Simulation summary

PBEsol predicts that Au<sub>2</sub>CuSn<sub>3</sub> [Cm] ((010) in-plane biaxial strain of -3%, no out-of-plane cell relaxation) (remark: doubtful) has a N(E) within ~0.4 eV of E<sub>F</sub> of 0.344 states/eV per atom.

r2SCAN+SOC gives Ti3TaSi8 [Cm] a N(E) within ~0.4 eV of E<sub>F</sub> of 0.301 states/eV per atom.

RPBE gives CdAl<sub>11</sub> [Amm2] a N(E) within ~0.4 eV of E<sub>F</sub> of 0.389 states/eV per atom.

revTPSS gives TiRuNi<sub>2</sub>Si<sub>8</sub> [P2/m] (at p = 2 GPa) a N(E) within ~0.4 eV of E<sub>F</sub> of 0.307 states/eV per atom.

SCAN gives ordered W<sub>0.75</sub>Mo<sub>0.25</sub> [P2/m] a N(E) within ~0.4 eV of E<sub>F</sub> of 0.477 states/eV per atom.

PBE predicts that MnS<sub>2</sub> [Fd-3m] has a N(E) within ~0.4 eV of E<sub>F</sub> of 0.292 states/eV per atom, a spin polarisation near the Fermi level of -12.94 %, a G<sub>H</sub> of 22.43 GPa, an E<sub>Hill</sub> of 57.34 GPa, a C11 of 68.17 GPa and a C12 of 30.47 GPa.

PBEsol predicts that PbRuO<sub>4</sub> [P-42<sub>1</sub>m] ((100) biaxial strain, ε = -1%) (remark: doubtful: the average over energy may be far from the value at the Fermi level itself, and can even change the other way) has a N(E) within ~0.4 eV of E<sub>F</sub> of 0.432 states/eV per atom.

PBEsol predicts that ordered Zr<sub>0.25</sub>Hf<sub>0.75</sub>Si<sub>2</sub> [C222] has a N(E) within ~0.4 eV of E<sub>F</sub> of 0.316 states/eV per atom.

PW91 predicts that NbNi<sub>9</sub>Al<sub>2</sub> [P4/mmm] (-0.75% [100] uniaxial strain) (remark: doubtful) has a N(E) within ~0.4 eV of E<sub>F</sub> of 0.492 states/eV per atom.

PBE gives Zr<sub>2</sub>Pd<sub>5</sub>Zn<sub>5</sub> [Cm] a N(E) within ~0.4 eV of E<sub>F</sub> of 0.521 states/eV per atom.

r²SCAN gives Ba<sub>2</sub>YNi<sub>4</sub>O<sub>8</sub> [Cmmm] a N(E) within ~0.4 eV of E<sub>F</sub> of 0.294 states/eV per atom, a spin polarisation near the Fermi level of -29.69 % and a highest spin moment of any atom of 1.280 μ_B.

PBE predicts that cubic ScB<sub>12</sub> ((110) biaxial strain, ε = -1.5%) has a N(E) within ~0.4 eV of E<sub>F</sub> of 0.078 states/eV per atom.

PBE gives WMo<sub>5</sub>N<sub>6</sub> [P-3m1] ([0001]–[11-20] shear strain: +4.5%) a N(E) within ~0.4 eV of E<sub>F</sub> of 0.489 states/eV per atom, an energy difference ΔE with respect to the unstrained lattice of 17.00 meV atom⁻¹ and a shearing stress (τ) of 11.87 GPa.

PBEsol gives W<sub>2</sub>Mo<sub>2</sub>GeSi<sub>7</sub> [P4mm] ((001) biaxial strain, ε = +2.4%) a N(E) within ~0.4 eV of E<sub>F</sub> of 0.124 states/eV per atom.

PBEsol gives ZrPtSi [P4222] a N(E) within ~0.4 eV of E<sub>F</sub> of 0.690 states/eV per atom.

PBE gives NbMoGe<sub>2</sub>Si<sub>2</sub> [Pm] ((001) biaxial strain, ε = -0.75%) a N(E) within ~0.4 eV of E<sub>F</sub> of 0.331 states/eV per atom, an energy difference ΔE with respect to the unstrained lattice of 1.873 meV atom⁻¹ and an average of the two in-plane principal stresses (tension taken as positive) of -2.562 GPa.